First-principles data

We ran DFT (r2SCAN) on Cu3 Ga8 Pd1 (#221) (species: N2) and found that its exothermicity of the N2 uptake reaction is 2.48 eV per molecule and its relative mass taken up as N2 in the first step is 5.7 %. When Cu1 Mg2 Sc2 (#139) (species: N2 O2) is calculated with DFT (r2SCAN), the exothermicity of the N2 uptake reaction is 8.60 eV per molecule, the relative mass taken up as N2 in the first step is 2.9 %, the exothermicity of the O2 uptake reaction is 13.31 eV per molecule and the relative mass taken up as O2 in the first step is 2.0 %. We ran DFT (r2SCAN) on La2NiGa (P21/m) (species: N2 O2) and found that its exothermicity of the N2 uptake reaction is 6.26 eV per molecule, its relative mass taken up as N2 in the first step is 1.1 %, its exothermicity of the O2 uptake reaction is 12.13 eV per molecule and its relative mass taken up as O2 in the first step is 5.9 %.